DFT results

HSE06 predicts that the (010) face of In2MnNiO6 [P2_1/c] (5.3 Å thick film) has an ionisation energy of 7.13 eV.

HISS gives the (010) face of Cd4HgS4Se [Imm2] (6.3 Å thick film) an ionisation energy of 6.33 eV.

r2SCAN predicts that the (110) face of MgCd2Se3 [C2/m] (11.2 Å thick film) has an ionisation energy of 5.19 eV.

N12-SX predicts that the (101) face of Ga2Te5 [I4/m] (5.1 Å thick film) has an ionisation energy of 5.54 eV.

LDA gives the (100) face of orthorhombic MgSnN2 (8.9 Å thick film) an ionisation energy of 4.79 eV.

HSE12 gives an ultrathin sheet of Bi5SbSe3Te6 [Cm] (1-layer-thick film) (remark: doubtful) an ionisation energy of 5.93 eV.

PBEsol gives the (001) face of ZnAs2 [P2_1/c] (3.9 Å thick film) an ionisation energy of 5.23 eV.

HSE06 gives the (100) face of BaCuCrAs2 [I-4m2] (4.1 Å thick film) an ionisation energy of 4.61 eV.

LDA gives a film, in (001) orientation, of ordered Mg0.5Zn0.5O (~12 Å thick ({110} of the parent cubic lattice), outermost Zn replaced by Cd) an ionisation energy of 4.76 eV.

HSE06 predicts that the (010) surface of NbVO5 [P21/m] (9.2 Å film) has an ionisation energy of 7.68 eV.

r²SCAN+D3(BJ) gives a sheet of TiMo2S5Se [Cm] (1 layer) (remark: doubtful) an ionisation energy of 6.14 eV.

r²SCAN+D3(BJ) gives the (11-20) face of Zn4SSe2Te [R3m] (6.0 Å thick film) an ionisation energy of 5.81 eV.

TASK gives a sheet of Zr4S7Se [Cm] (2 layers) an ionisation energy of 6.74 eV.

PBEsol gives the (110) face of BaCuAs [I4_1md] (4.7 Å thick film) an ionisation energy of 2.81 eV.

PBEsol predicts that the (010) surface of Cd4S3Se [C2/m] (3.9 Å film) has an ionisation energy of 5.35 eV.

LDA predicts that a sheet of Ag2WSe4 [I-42m] (2 layers) has an ionisation energy of 5.40 eV.

PBEsol predicts that the (100) face of Cs2NiCl5 [I4mm] (18.0 Å thick film) has an ionisation energy of 6.13 eV.

HISS gives the (100) surface of BaZnTiSe4 [P4/nbm] (4.1 Å film) an ionisation energy of 6.35 eV.

r2SCAN gives a sheet of Bi5SbS4Te5 [Cm] (1 layer) an ionisation energy of 5.95 eV.

PBEsol gives the (010) face of Cs2OsO2F4 [C2/m] (9.5 Å thick film) an ionisation energy of 4.79 eV.

TM predicts that the (010) face of In3Ga2P4Sb [Cm] (6.2 Å thick film) has an ionisation energy of 5.19 eV.

HSE06 predicts that the (10-11) face of SrMn2F6 [P-31m] (14.0 Å thick film) has an ionisation energy of 6.47 eV.

HSE06 gives the (010) face of BeZnTe2 [Pmc2_1] (21.4 Å thick film) an ionisation energy of 5.50 eV.

HSE06 gives the (010) face of Ag2MnCr2S6 [C2/m] (15.4 Å thick film) an ionisation energy of 5.76 eV.